Simulation summary

Formula; System; Method; Remark; Activation entropy at 298 K and 1 bar relative to the separated reactants on the singlet surface [J/(mol K)]; ZPE correction to the singlet barrier height measured from the isolated reactants [kJ/mol]
the gas-phase ligand exchange Ni(CH2CHCH2)2 + Si2H6 → NiH(CH2CHCH2) + CH2CHCH2SiH2SiH3; -; ωB97X-D3(BJ); -; -165.6; 7.8
gas-phase reaction SiCl(CH3)3 + cyclo[NHSiH2NHSiH2] → Si(CH3)3(cyclo[NSiH2NHSiH2]) + HCl; "second reactant: a molecular model of a silazane ring of two Si; surface modeled: silicon nitride"; ωB97X-D3(BJ); a structure keeps a stray imaginary mode; -180.4; 9.5
gas-phase addition Mo((CH3)3CN)2(N(CH3)2)2 + H2O → Mo((CH3)3CNH)((CH3)3CN)(N(CH3)2)2(OH); -; ωB97X-D3(BJ); -; -187.2; 3.6
gas-phase formation of BClF2 and HF from BF3 and HCl by protonolysis; -; ωB97X-D3(BJ); -; -136.0; 0.0